According to r2SCAN, monoclinic MgIr (C2/m, monoclinic) has an occupation n_5d per Ir atom of 8.4 and an Ir 5d-band center vs. E_F (occupied states) of -2.79 eV. According to r²SCAN+rVV10, triclinic C10H14N2O5 (P1, triclinic) has a mean Bader charge on carbon atoms of 0.62 e, a mean Bader charge on hydrogen atoms of 0.17 e, a mean Bader charge on oxygen atoms of -1.19 e and a mean Bader charge on nitrogen atoms of -1.32 e. At the r2SCAN level, tetragonal CeUZn2Sb2O2 (P4mm, tetragonal) shows a volume per atom of 20.6 Å3/atom. According to r2SCAN, monoclinic Ca4Ni2RuC5 (C2/m, monoclinic) has a ħω_p of 2.19 eV, a Fermi-surface rms average of v_F of 2.64 ×10⁵ m/s, a λ × ρ_0 of 32.3 ×10⁻¹⁶ Ω m², a minimum plasma energy ħω_p of 0.43 eV, a maximum plasma energy ħω_p of 3.46 eV and a ρ_0λ along the best axis of 15.0 ×10⁻¹⁶ Ω m².